[DFT-LDA] Li2Ga2SSe3 in P3m1: calculated band gap = 0.00 eV
[DFT-LDA] BaSrZr₂O₆ in Fm3̄m: calculated band gap = 3.18 eV
[r2SCAN meta-GGA] ZrMoN₂ in R3̄m: calculated band gap = 0.00 eV
[DFT-LDA] Y₂CuGa₈ in P4/mmm, under uniaxial strain of +1% in the [100] direction, other dimensions fixed: calculated band gap = 0.00 eV